compound & functional & remark & thermal conductivity at 100 K from Allen-Feldman theory [W/mK] & thermal conductivity at 150 K from Allen-Feldman theory [W/mK] & thermal conductivity at 200 K from Allen-Feldman theory [W/mK] & thermal conductivity at 250 K from Allen-Feldman theory [W/mK] & thermal conductivity at 400 K from Allen-Feldman theory [W/mK] & thermal conductivity at 500 K from Allen-Feldman theory [W/mK] \\
\hline
amorphous B47N29Si24 at 2.443 g/cm³ & r2SCAN+rVV10 & a learned potential made the glass; this method failed its lab check; its conductivities tend to be low & 0.413 & 0.642 & 0.818 & 0.950 & 1.18 & 1.26 \\